## Sn on Ga's site with added H near the interface of amorphous HfO2 on amorphous InGaZnO4, 1.2 Å into the amorphous InGaZnO4 from interface 1
DFT-HSE06 results
remark: one site in one model; this method missed its lab check
isotropic Sn-119 hyperfine coupling of the atom with the most spin (charge state +1): -12435.2 MHz